DFT results

Sc₂Al₃ [P4/m] by rSCAN -> volume 18.7 Å³ per atom
KLa2FeO6 [R-3] by HSE06 -> volume 14.3 Å³ per atom
AlSiP [P3m1] by r2SCAN -> volume 20.5 Å³ per atom
CuAgB2S4 [I-4], +2.4% biaxial strain in the (100) plane by r2SCANh -> volume 15.5 Å³ per atom
ZrInSi2 [P4/mmm] by HSE06 -> volume 18.1 Å³ per atom
VZr₂ [P6/mmm] by PBEsol -> volume 18.8 Å³ per atom
InScCu₂O₂Te₂ [P4mm] by BLYP+U -> volume 20.1 Å³ per atom
Mo₃Cr [Immm], +2% biaxial strain parallel to (001) by SevenNet-0 (machine-learned potential) (remark: doubtful: it relaxed to a cell whose proportions differ from the given one's by over 8%) -> volume 15.1 Å³ per atom